Computed values

Formula  Symmetry  Case  Theory  Work function Φ [eV]
Ge1 Mn4  I4/m, No. 87  (310) facet  r2SCAN  4.09